α-cristobalite SiO2(101) terminated by 4.9 non-geminal single silanol groups per nm², reaction O-AlMe(OiPr)* + NH3 → O-Al(NH2)(OiPr)* + CH4 (co-reactant's ligand exchange; following O-H* + AlMe2(OiPr) → O-AlMe(OiPr)* + CH4; the grafted Al is bonded to one O and one OH of the surface), slab model with a 1.63 nm² lateral cell / r2SCAN+rVV10 (remark: this method missed its lab check on barriers) / activation barrier from the adsorbed state 1.59 eV / ETS relative to separated reactants 0.74 eV / reverse barrier from the adsorbed products 1.64 eV
Si(001)-(2×1):Br surface, apart from the reacting sites, reaction AsH3(g) → AsH2* + H* (dissociative adsorption) at the two atoms of one dimer (bare Si and bare Si), slab model with a 2.36 nm² lateral cell / HSE06-D3(BJ)//r2SCAN+rVV10 with a CCSD(T) cluster correction (remark: r2SCAN+rVV10 missed its lab check on barriers) / activation barrier from the adsorbed state 0.69 eV / ETS relative to separated reactants -0.51 eV / reverse barrier 2.15 eV